1. amorphous InGaZnO4, O atom (of a hydroxyl; neighbours Ga at 1.89 Å (which has 4 O), Ga at 1.92 Å (4 O); H at 1.003 Å; 1.0 Å from the defect) at interstitial H (charge -1; as a hydroxyl; nearest metals Ga at 2.3 Å, In at 2.4 Å, Ga at 2.4 Å, Ga at 2.6 Å and In at 3.0 Å): LAK on r²SCAN geometries (remark: such values missed their lab check; a learned potential made the glass; metals trap two of the electrons, and in HSE06 such forms are almost never as stable as charge +1; includes a lasting rearrangement of the glass) NQCC C_Q for ¹⁷O 5.02 MHz, electric-field-gradient (EFG) asymmetry η 0.74